DFT results

r²SCAN gives LaGa3(BO3)4 in R32, rhombohedral (evaluated at temperature T = 300 K) a frequency ω at which the normalized cumulative κ_L reaches 50% of 82 1/cm and a frequency ω at which the normalized cumulative κ_L reaches 90% of 203 1/cm.